Calculated properties

| crystal | symmetry | system | theory | remark | result |
|---|---|---|---|---|---|
| O1 Sc3 Zr1(0 2 1) surface | #8 | - | r²SCAN+rVV10 | - | surface formation energy 1.66 J m-2 |
| As1 Ni7 Si16 | #225 | - | r2SCAN | - | ΔE_f -0.16 eV atom⁻¹ |
| Bi2Sn5S8 | P-3m1 | (0001) surface | r²SCAN+rVV10 | - | ionization potential 5.28 eV |
| germanium (Ge) | - | substitutional Al impurity (AlGe) | a hydrogen-like model (on r²SCAN's band mass) | a hydrogen-like estimate | acceptor level position above E_v 0.01 eV; distance of the deepest charge transition level from the closer band edge 0.01 eV |
| titanium tritelluride (TiTe3) | #11 | (1 0 1) surface plane | rev-vdW-DF2 | - | surface formation energy 0.28 J m-2 |
| Pr3P2 | C2/m | - | r²SCAN+D4 | - | ρ 5.29 g/cm3; E_hull (compound itself excluded from the hull) 44 meV per atom; total density of states (TDOS) at E_F 0.66 per eV per atom |
| HfTiN | Cmmm | (130) surface | r2SCAN | - | surface formation energy 2.32 J m-2 |
| Hf2Ti3C4 | C2/m | (010) surface, slab: large | the study of adsorption in BEEF-vdW (on RPBE's structures) | - | BEEF-vdW ensemble spread of the Cl* binding energy 0.26 eV |
| N1 Ti1 Zr1(0 0 1) surface | #59 | - | r2SCAN | - | vacuum work function 3.51 eV |
| BeZnSi2As4 | I-4 | (101) surface | r2SCAN | - | surface formation energy 0.99 J m-2 |
| Ge1 Sc5 Te4 | #87 | - | PBEsol | - | ΔE_f -1.16 eV atom⁻¹ |
| Au1 Te2 Y1(1 0 2) surface | #113 | - | r2SCAN | - | surface formation energy 0.37 J m-2 |